Q: What does r2SCAN+U+rVV10 give for Li2CeMnCl8 (space group P2/m)?
A: The distance between the nearest lithium and chlorine atoms is 2.42 angstrom, the distance between the nearest manganese and chlorine atoms is 2.42 angstrom and the distance between the nearest cerium and chlorine atoms is 2.59 angstrom.

Task: estimate the r2SCAN with HSE06 band edges result for C on P's site in LaAs2P3 (space group P21/m) (site 4f at 0.38 0.59 0.02, in the growth that favours it most).
Answer: E_form at the VBM (q = 0) 1.87 eV and E_form at the VBM (q = -1) 1.89 eV

Task: estimate the r2SCAN meta-GGA result for H_i migration in zinc-blende ZnS (1+ charge state).
Answer: Em (3D) 0.62 eV

Task: estimate the r2SCAN+rVV10 result for the (11-20) CdS surface (space group P6_3mc, no. 186) (CdS termination above CdS, from the bulk band edges).
Answer: electron affinity 4.79 eV
In experiments on CdS (wurtzite, P63mc), the electron affinity is 4.73 eV.

Q: What does HSE06 hybrid DFT give for the (210) MgCd4O5 surface (space group I-4, no. 82) (O termination above MgCd4O3, from the bulk band edges)?
A: The electron affinity is 4.98 eV.

Task: estimate the r2SCAN with HSE06 band edges result for an Ag vacancy in Ag2GaBSe4 (space group I-4, no. 82) (site 2c at 0 0.5 0.25, in the growth that favours it most).
Answer: E_form at the VBM (q = 0) 0.76 eV and E_form at the VBM (q = -1) 0.81 eV

Task: estimate the r2SCAN meta-GGA result for a dilute Si solute in YMgAg (space group P-62m) (remark: it replaces Ag).
Answer: solution energy at the solubility limit -0.06 eV and ΔV on adding the solute -6.9 Å³ per solute atom

Task: estimate the HSE06 hybrid DFT result for the (10-1) double perovskite Sr2CaTeO6 surface (O termination above O, from the bulk band edges).
Answer: ionization potential (IP) 7.08 eV